Calculated properties

PBEsol+DMFT at 600 K gives I4MnTi [R-3m] (double counting: following, kelvin: 600) a relative spectral weight of the magnetic ions at the poorer edge of that gap of 90 %.
DFT (r2SCAN) predicts that Br8Li6Rh [I4/mmm] has an average volume per atom of 22 Å³ per atom.
r2SCAN+rVV10 predicts that Cl4CoCs [P-1] has a decomposition energy ΔEd (compound minus competing phases) of 24 meV/atom.
r2SCAN+U gives Cl5KMnRb [P4/nmm] a density of 2.54 g/cc and a decomposition energy ΔEd (compound minus competing phases) of 7 meV/atom.
hybrid DFT (HSE06) predicts that AsK3 [P6/mmm] has a computed Eg of 0.1 eV.
PBEsol+DMFT at 600 K, paramagnetic predicts that CaMoO3 [Pnma] (double counting: following, kelvin: 600) has a paramagnetic DMFT band gap of 0.0 eV, a ratio of the DMFT effective mass to the band mass of 3.0, a DMFT Sommerfeld coefficient per mole of formula units of 30.5 mJ/(mol K²), a maximum persistent local moment μ_loc (one Cartesian component, paramagnetic DMFT) of 1.6 Bohr magnetons and a largest instantaneous local magnetic moment along one axis from DMFT of 2.17 Bohr magnetons.
DFT (PBE) gives Na2NiO2 [Cmc2_1] a formation energy from the elements of -1.2 eV/atom.
DFT (r2SCAN) gives Ba2B3O4F5 [P21] a density of 4.72 g/cc, a decomposition energy ΔEd (compound minus competing phases) of 4 meV/atom and a cohesive energy (E_coh) of 6.10 eV/atom.
DFT (r2SCAN) gives Al2Fe2Rh [Cmmm] a formation energy from the elements of -0.5 eV/atom.
r2SCAN+rVV10 predicts that Cd2SeTe [R3m] has a density of 5.70 g/cc, a decomposition energy ΔEd (compound minus competing phases) of 19 meV/atom and a cohesive energy (E_coh) of 2.57 eV/atom.
DFT (r2SCAN) gives CrPuS3 [Pnma] a density of 6.97 g/cc, a decomposition energy ΔEd (compound minus competing phases) of 4 meV/atom and a cohesive energy (E_coh) of 4.72 eV/atom.
DFT (r2SCAN) gives VMnNi2Sb2 [I-42d] an average volume per atom of 17 Å³ per atom.
r2SCAN+U predicts that Li5Mn2O2F8 [P1] has a formation energy from the elements of -2.7 eV/atom.
vdW-DF-cx predicts that AuSe4TaTl2 [C2] has a formation energy from the elements of -0.4 eV/atom.
DFT (r2SCAN) predicts that LuGaAl [P-6m2] has a shear modulus of 65 GPa and an elastic modulus (E) of 156 GPa.
DFT (r2SCAN) gives InGaTe2 [P-6m2] a magnetic moment of 0.0 μ_B/atom.
DFT (PBE) predicts that AuF7Ir [Imma] has a formation energy from the elements of -1.3 eV/atom.
DFT (PBE) predicts that CsCuO [Cmcm] has a computed smallest direct gap of 1.16 eV.
DFT (r2SCAN) predicts that Fe2O5Sr2 [P4/mmm] has a formation energy from the elements of -2.4 eV/atom. Experimentally, Fe2O5Sr2 (Ima2) has a formation enthalpy of -2.455 eV/atom (298 K).
DFT (r2SCAN) gives B2Be2HTa2 [P-6m2] a shear modulus of 207 GPa and an elastic modulus (E) of 485 GPa.
DFT (PBE) gives ScFe2Ga [Fm-3m] a computed Eg of 0.0 eV.
LAK gives LiMgP [Fddd] an average volume per atom of 18 Å³ per atom.
DFT (r2SCAN) predicts that C2KNa [P2_13] has a computed smallest direct gap of 4.02 eV.
PBEsol+U+V (U and V by linear response) gives FeMnO6Y2 [P2_1/c] (element: Mn) a maximum local magnetic moment (PBEsol+U+V) of 3.85 Bohr magnetons.